DFT results

## amorphous In-Ga-Zn oxide (In:Ga:Zn = 3:1:2), Ga atom (bonded to 5 O at 1.83 to 2.25 Å), defect-free, quenched sample 7
r²SCAN with semicore states results
remark: such values missed their lab check; a learned potential made the glass
⁷¹Ga quadrupolar coupling constant C_Q: -25.2 MHz

## GaP, native P interstitial (P_i), charge 0, spin 1/2, about Cs symmetry, nucleus: P with 4 Ga at 2.33 to 2.37 Å, 4.66 Å from the atom with the most spin, mean of 2 alike
r²SCAN on HSE06 geometries results
atomic spin population (Voronoi partitioning): 0.031 electrons

## TaH3 surface species on a TaSi2(10-12) slab with silicon termination
r²SCAN+rVV10//rev-vdW-DF2 results
remark: the same calculation in rev-vdW-DF2 missed its lab check; the surface itself rearranges
formation energy relative to Ta(s) and H2(g): -0.72 eV

## dissociation of adsorbed cyclo[CH(O)CHCHCHCHCH] into cyclo[CCH(O)CHCHCHCH]* and H* on Ru(10-11)
rev-vdW-DF2 results
C-H bond length in the transition state (breaking bond): 1.66 Å
TS imaginary mode frequency with a frozen slab (absolute value): 858 cm-1
Bader charge on the adsorbate in the transition state (net): -1.09 e
ZPE difference between transition state and initial state: -0.18 eV